| compound | system | theory | remark | ⁶⁷Zn quadrupole coupling constant (C_Q) [MHz] |
|---|---|---|---|---|
| amorphous Ga-Zn oxide (Ga:Zn = 1:5) | Zn atom (bonded to 4 O at 1.94 to 2.06 Å), defect-free, quenched sample 7 | LAK on r²SCAN geometries | such values missed their lab check; a learned potential made the glass | -15.3 |